With PET-OMat-S (machine-learned potential), we obtain for LiHg3 (space group P63/mmc) (+3.6% biaxial strain in the (0001) plane) a mean atomic volume of 23.4 Å3/atom.

Calculations on AlVRe2 (space group F-43m) (+3% uniaxial strain along [001]) with GGA-PBEsol yield a mass density of 13.28 g/cm³, an avg. NN distance rNN of 2.635 angstrom, a shortest Al–neighbor distance in the first coordination shell of 2.635 angstrom, a distance from aluminum to the furthest atom in its first coordination sphere of 2.635 angstrom and an average transverse strain of -1.252 %.

Calculations on CdPbI4 (space group P3m1) with PET-OMAD-S+D3(BJ) (machine-learned potential) yield a lowest zone-center optical phonon frequency (negative if imaginary) of 20.26 1/cm.

With GGA-PBEsol, we obtain for BAl2N3 (space group I-4m2) (remark: without LO-TO splitting) a highest-frequency Γ mode without LO–TO splitting of 973 1/cm.